Crystal & Symmetry & Case & Method & Remark & Surface energy γ [J/m^2] \\
\hline
chalcopyrite MgSnP$_{2}$(110) surface & - & d$_{slab}$ = 6.3 Å & revTPSS & doubtful: it includes the strain energy of another functional's geometry & 0.73 \\
tetragonal hafnium silicate(100) surface & P-42$_{1}$m, #113 & d$_{slab}$ = 6.7 Å & DFT (PBE) & doubtful: it includes the strain energy of another functional's geometry & 0.56 \\